First-principles data

Crystal  Space group  Case  Functional  Result
BeZnSn2As4  I-42m  -  r²SCAN+rVV10  ΔH_f -0.25 eV/atom
Sc3Ga5O12  Ia-3d  -  HSE06+D3  net spin moment 0.00 μ_B/atom
NaTa3N5  Cmcm  (023) surface  r2SCAN meta-GGA  electron work function 3.39 eV
ordered Ge0.5Si0.5O2  I-4  -  r2SCAN meta-GGA  ΔH_f -2.36 eV/atom
ZrNb2C3  P-3m1  -  r2SCAN meta-GGA  spectral bandwidth of optical hyperbolicity 0.00 eV; chroma C* 8; color coordinate L* 63; a* (redness/greenness) 8; CIELAB yellow-blue coordinate b* -2; smallest eigenvalue of the plasma frequency tensor 5.23 eV
K3TbCl6  P21/c  -  r2SCAN meta-GGA  B_0 17 GPa
ordered Mg0.5Hg0.5Te  R3m  temperature: 300  HSE06 hybrid DFT  c-axis κ_l at T = 300 K obtained by solving the BTE at the HSE06 level 2.03 W/(m·K)
Sc2O  P-3m1  (01-12) slab  r2SCAN meta-GGA  surface energy γ 1.44 J/m^2
Bi6SeO12  R-3  (11-20) surface  r2SCAN meta-GGA  surface energy γ 0.27 J/m^2
CrN2  P63/mmc  -  r²SCAN, of the electrons alone, at long wavelengths  Δn 0.486; index of refraction 4.914
CsBiMnCl6  P312  (10-10) slab  r²SCAN+U+rVV10  surface energy γ 0.27 J/m^2
TiNb3N4  Pm-3m  -  r²SCAN, from the optical spectrum  ħω_p (Drude) 9.75 eV